Computed values

- C10H10CuN4O6 [P2_1/c, No. 14]: DFT-HSE06 theoretical VBM–CBM gap 3.75 eV
- Zn2Mn9O13 [P-1, No. 2]: r2SCAN+U shifted to the HSE06 gap theoretical absorption threshold measured from the band-gap energy 0.17 eV, threshold energy for direct absorption of 10 per micrometer 1.22 eV, optical absorption coefficient for vertical transitions at a wavelength of 589 nm 7.3 per μm, maximum theoretical PV efficiency for a 0.5-micrometer-thick absorber (direct absorption only) 22.6 %